DFT results

Meep, on r2SCAN gives Hf2O (Pnnm) a wire-grid polarizer extinction ratio at 365 nm of 26.6 dB and a transmission of the wire grid at 365 nm of 66 %.
r²SCAN predicts that the (01-15) surface of Sc2Co3Cu (R-3m) has an E$_{vac}$ − E$_F$ of 3.9 eV.
r²SCAN predicts that Y$_3$RuGe$_2$ (Pnma) has a ρ × λ of 45.6 10⁻¹⁶ Ω m², a ρ$_{0λ}$ along the optimal transport axis of 21.1 10⁻¹⁶ Ω m², a (ρλ)_max (worst axis) of 115.7 10⁻¹⁶ Ω m² and a current spin polarization (I$_{maj}$ − I$_{min}$)/(I$_{maj}$ + I$_{min}$) of 0.00 %.
a photodiode's simulation (drift-diffusion, with HSE06's gap and AMSET on r2SCAN's bands) gives KCuZrS$_3$ (Cmcm) a photodiode cut-off frequency of 2.89 GHz, a bandwidth-efficiency product of 2.0637 GHz and a saturation photocurrent density of 1964.0 A/cm².
HSE06 predicts that LaYTe$_3$ (Cmcm) has a computed bandgap of 0.6 eV.
r²SCAN gives Ca$_3$BiMn$_4$O$_{12}$ (Pm) a magnetic moment of 0.7 μB/atom.
r²SCAN gives CaNi6Si4 (P-6m2) a phonon-limited resistivity at 300 K along the most conductive direction (r2SCAN) of 17.46 μΩ cm, a r2SCAN electrical resistivity anisotropy ratio (max/min) of 1.92, a phonon contribution to the resistivity at 77 K (Ziman formula, r2SCAN meta-GGA) of 2.94 μΩ cm, a r2SCAN phonon-limited TCR at 300 K of 0.391 % per K, an electron transport lifetime τ$_{tr}$ at 300 K (Drude model, r2SCAN) of 16.6 fs and a Drude plasma frequency calculated with r2SCAN of 3.38 eV.
HSE06 with independent particles predicts that Cs$_2$TaCl$_4$F$_2$ (C2/m) has an independent-particle optical dielectric constant from the HSE06 band structure of 2.77 and an absorption coefficient α at λ = 193 nm from the HSE06 band structure of 28.20 per μm.